Calculated properties

| formula | space group | theory | result |
|---|---|---|---|
| NaRuMo2O8 | C2/m | r2SCAN+U | NN Mo–O separation 1.71 Å; NN Ru–O separation 2.01 Å; NN Na–O separation 2.41 Å |
| MnNiSi | No. 11 | r²SCAN | NN Ni–Si separation 2.25 Å; NN Mn–Si separation 2.45 Å |